Formula; Case; Functional; Remark; Transition level above valence band of 4H-SiC (0/-1) [eV]
O vacancy with added H near the interface of SiO2 on the polar faces of 4H-SiC; 3.1 Å inside the amorphous SiO2 layer from interface 1, which it forms with the Si face ((0001)) of 4H-SiC; TASK; "one site in one model; one charge is only metastable; its rebonding leaves an atom further out short of a bond; the same calculation in HSE06 missed its lab check"; 3.20